When a neutral missing Ni atom (9-fold site) in hexagonal In₄Ni₂Sc₃ (P6̄, hexagonal) (supercell of 27 atoms) is calculated with DFT-HSE06, the electronic DOS in a window of about ±0.4 eV centered on the Fermi energy is 0.302 states/eV per atom.